First-principles data

According to r2SCAN+rVV10, the reaction Hf(MeCp)2Me(OMe) → Hf(MeCp)2(OMe)* + Me* (opening one of the surface's Si-N bonds; Hf(MeCp)2Me(OMe) = methoxo(methyl)bis(methylcyclopentadienyl)hafnium) on amorphous Si3N4 with 4.3 F and 4.3 NH per nm² (1.16 nm² cell) (remark: its edge-sharing tetrahedra may be unusually reactive; one patch of a glass that a learned potential made; the slab has a lower form) has a r(Hf–N) for the bond formed, product structure of 2.13 Å and a r(C–Si) for the bond formed, product structure of 1.86 Å. According to r2SCAN+rVV10, the reaction N-H* + HfCl4 → N-HfCl3* + HCl on Si(100)-(2×1), with one NH2 and one H on each dimer, and every NH2 on the same side of the row (1.18 nm² cell) has a r(Hf–N) for the bond formed, product structure of 1.99 Å.